DFT results

Calculations on the neutral Al vacancy (V_{Al}) in AlNi (space group I41/amd) (36-atom cell, Ni-rich) with SOGGA (remark: doubtful: it includes the strain energy of another functional's geometry) yield a ΔEf of 1.3 eV.

With DFT-r2SCAN, we obtain for a (101) slab of Zr4Mg5 (about 8 Å thick ({103} on the underlying tetragonal axes), with Cd for the outermost Mg) a workfunction of 3.9 eV.

Calculations on PtTiS2Se2 (space group Pm) with DFT-HSE06 yield a calculated largest energy gap near the Fermi level of 1.066 eV and a calculated ε(lowest unoccupied) − ε(highest occupied) of 1.066 eV.

With DFT-PBEsol, we obtain for neutral antisite Ga on the Mg sublattice (Ga_{Mg}) in GaCuLaMg (space group F-43m) (32-atom cell) an electronic DOS in a window of about ±0.4 eV centered on the Fermi energy of 0.444 states/eV per atom.

With DFT-r2SCAN, we obtain for the (110) surface of Cu3CoSc4 (space group P4/mmm) (8.9 Å film) (remark: doubtful) an electronic DOS in a window of about ±0.2 eV centered on the Fermi energy of 0.743 states/eV per atom.

With DFT-PBEsol, we obtain for the (11-20) surface of WAl2O6 (space group P-31m) (4.8 Å film) an electron affinity of 4.5 eV.

With DSH, we obtain for Cs2TeCl4Br2 (space group I4/mmm) a calculated band-gap energy of 4.5 eV.

With r2SCAN+SOC, we obtain for neutral antisite Sc on the Ir sublattice (Sc_{Ir}) in Al3IrSc4 (space group Pmmm) (32-atom cell, from the pure elements) a ΔEf of 3.1 eV.

With DFT-r2SCAN, we obtain for CuTi5 (space group Cmmm) a mean atomic volume of 16 A^3/atom.

With MS-PBEl, we obtain for the (001) surface of BaCuSn2 (space group Cmcm) (4.6 Å film) an electronic DOS in a window of about ±0.2 eV centered on the Fermi energy of 0.634 states/eV per atom.

With r2SCAN+rVV10, we obtain for Mn incorporated on the W sublattice (Mn_{W}) in hexagonal WO3 (space group P6/mmm) (16.7% Mn) (remark: doubtful: the moment doesn't fit the electron count, so bands are partly filled on this k-mesh) a net μ_spin per cell of 1.444 μ_B and a highest spin moment of any atom of 2.242 μ_B.

With MACE-MPA-0 (machine-learned potential), we obtain for the (10-10) surface of PtAl4Si (space group R-3m) (3.7 Å film) a surface energy γ of 1.2 J/m^2.